Calculated properties

| Compound | System | Theory | Remark | Excess specific resistance relative to the clean boundary [fΩ m²] | Resistance-area product [fΩ m²] | Mean probability of electron backscattering at the interface [%] | Area-normalised Landauer conductance, G/A [×10¹⁵ S/m²] |
|---|---|---|---|---|---|---|---|
| N at the asymmetric 52.2° grain boundary (3 -4 0)/(2 -11 10) (Σ75) in fcc Cu | lowest arrangement found, 8.34 solute atoms per nm² | PBEsol + Landauer transport | the same calculation in r2SCAN missed its lab check on pure metals' clean boundaries; the solute changed the boundary's structure; a lower structure may exist | 0.842 | 1.04 | 54.8 | 0.5283 |
| Si at the Σ9 symmetric tilt GB in bcc Mo with boundary plane (114) and tilt axis [1-10] | substituting for Mo, 1.19 solute atoms per nm² | LAK + Landauer transport | the same calculation in r2SCAN missed its lab check on pure metals' clean boundaries | -0.046 | 0.911 | 51.9 | 0.5700 |
| N at the symmetric tilt GB in hcp Ru with boundary plane (11-23) and tilt axis [1-100] | interstitial, 1.21 solute atoms per nm² | PBEsol + Landauer transport | the same calculation in r2SCAN missed its lab check on pure metals' clean boundaries; may not be converged | -0.045 | 0.603 | 51.1 | 0.8468 |
| fcc Ir Σ5 (210)[001] symmetric tilt grain boundary with S segregant | substituting for Ir, 3.03 solute atoms per nm² | PBEsol + Landauer transport | the same calculation in r2SCAN missed its lab check on pure metals' clean boundaries; the solute changed the boundary's structure; may not be converged | 0.324 | 0.772 | 61.4 | 0.7955 |
| B interstitial at the Σ3 (111)[1-10] symmetric tilt grain boundary of CsCl-type NiAl | 7.04 solute atoms per nm² | LAK + Landauer transport | the same calculation in r2SCAN missed its lab check on pure metals' clean boundaries; the solute changed the boundary's structure; may not be converged | 0.451 | 1.17 | 55.8 | 0.4770 |
| P substituting for Ru at the Σ3 (111)[1-10] symmetric tilt grain boundary in CsCl-type RuAl | 6.49 solute atoms per nm² | LAK + Landauer transport | the same calculation in r2SCAN missed its lab check on pure metals' clean boundaries; the functionals differ widely on the added resistance; may not be converged | 0.24 | 1.77 | 71.0 | 0.4015 |
| Ti at the Σ11 (113)[1-10] symmetric tilt grain boundary in fcc Rh | substituting for Rh, 1.19 solute atoms per nm² | LAK + Landauer transport | the same calculation in r2SCAN missed its lab check on pure metals' clean boundaries; may not be converged | 0.047 | 0.233 | 35.6 | 1.531 |